{"compound": "carbon bisulfide", "space_group": "No. 136", "method": "rVV10", "average volume per atom [Å³ per atom]": 26}
{"compound": "WMnPbO6", "space_group": "No. 149", "system": "up-up-down-down antiferromagnetic order", "method": "LDA+U", "maximum site-projected spin moment [μ_B]": 2.665, "energy difference ΔE with respect to the FM-initialised solution [meV per Mn atom]": 0.560}
{"compound": "NdZnAl", "space_group": "P-62m", "method": "DFT (PBEsol)", "calculated density [g cm⁻³]": 6.326, "average distance from each atom to its closest neighbor [Å]": 2.827, "a [Å]": 7.054, "lattice constant c [Å]": 4.324, "Zn-site bond distance averaged over the first neighbor shell [Å]": 2.880}
{"compound": "Ba2SrFeO6", "space_group": "I4/m", "method": "r2SCAN meta-GGA", "net spin moment [Bohr magnetons per atom]": 0.4}
{"compound": "GaInZn2MgO6", "space_group": "No. 6", "system": "ε_biax = +1% in the (001) plane", "method": "DFT (PBEsol)", "calculated bandgap energy [eV]": 0.9}
{"compound": "Ni5Ir", "space_group": "No. 189", "system": "ε_biax = -1.5% in the (0001) plane", "method": "PBEsol+DMFT", "largest long-lived d-shell local moment in the paramagnetic state [μ_B]": 0.271, "maximum instantaneous local moment of a d shell [μ_B]": 1.060, "quasiparticle mass enhancement": 1.717}
{"compound": "Hf3Mo4", "space_group": "I4/mmm", "method": "PET-MAD-S 1.6 (machine-learned potential)", "heat of formation [eV/atom]": -0.1}
{"compound": "NiCo5", "space_group": "No. 65", "method": "DFT-LDA", "remark": "doubtful: it includes the strain energy of another functional's geometry", "heat of formation [eV/atom]": 0.0}
{"compound": "HgCaBaP2", "space_group": "No. 36", "method": "PET-OMat-S (machine-learned potential)", "compression modulus [GPa]": 45}
{"compound": "CN6O", "space_group": "No. 62", "system": "ε_biax = +0.75% in the (001) plane", "method": "DFT-LDA", "remark": "doubtful", "harmonic mean of the directional hole effective masses [m_e]": 3.402}
{"compound": "Mn3BaO4", "space_group": "No. 65", "method": "DFT-LDA", "electronic DOS in a window of about ±0.2 eV centered on the Fermi energy [states/eV per atom]": 0.475, "spin polarization near the Fermi level [%]": -56.63, "maximum site-projected spin moment [μ_B]": 3.755}
{"compound": "ZnMnSrP", "space_group": "No. 129", "method": "MACE-MPA-0 (machine-learned potential)", "heat of formation [eV/atom]": -0.6}
{"compound": "AlCu2Ca", "space_group": "No. 166", "method": "DFT (PBEsol)", "average volume per atom [Å³ per atom]": 19}
{"compound": "Cd4HgTe2Se3", "space_group": "Cm", "method": "Stillinger-Weber (force field)", "minimum optical phonon frequency ω_min at the Γ point (imaginary modes negative) [cm⁻¹]": 30.58}
{"compound": "CdIn2SiO6", "space_group": "R3", "system": "R3 order with 62% unlike pairs", "method": "WC", "remark": "doubtful: it includes the strain energy of another functional's geometry", "heat of formation [eV/atom]": -1.8}
{"compound": "InHg2CuS4", "space_group": "No. 8", "system": "ε_biax = -1.2% in the (100) plane", "method": "N12", "average volume per atom [Å³ per atom]": 23}
{"compound": "HfSn2S4Se2", "space_group": "No. 12", "method": "SG4", "remark": "doubtful: the gap is so narrow that the bands may be inverted", "harmonic mean of the directional hole effective masses [m_e]": 0.330}
{"compound": "AlAgPdHf", "space_group": "No. 216", "method": "revTPSS", "electronic DOS in a window of about ±0.4 eV centered on the Fermi energy [states/eV per atom]": 0.413}
{"compound": "C16H10ZnN4S4", "space_group": "No. 5", "method": "rVV10", "average Zn-site bond length (2 nearest neighbors) [Å]": 2.150}
{"compound": "Au12Mn3Sc", "space_group": "No. 123", "system": "cell parameters taken from ScMn3Pd12", "method": "DFT (PBEsol)", "net spin moment [Bohr magnetons per atom]": 0.8}
{"compound": "WNbS2Se2", "space_group": "No. 6", "system": "(001) biaxial strain, ε_∥ = +1.6%, ε_⊥ = 0", "method": "r²SCAN+D3(BJ)", "average distance from each atom to its closest neighbor [Å]": 2.484, "shortest bond length from S to its first coordination sphere [Å]": 2.432, "distance from sulfur to the furthest atom in its first coordination sphere [Å]": 2.451}
{"compound": "SnCu2S2Te", "space_group": "No. 44", "method": "MGGAC", "calculated minimum vertical band gap [eV]": 0.619}
{"compound": "Ni5PdPt4", "space_group": "No. 123", "method": "HSEsol", "net spin moment [Bohr magnetons per atom]": 0.7}
{"compound": "NiCrHf2", "space_group": "No. 123", "method": "SevenNet-0 (machine-learned potential)", "heat of formation [eV/atom]": -0.3}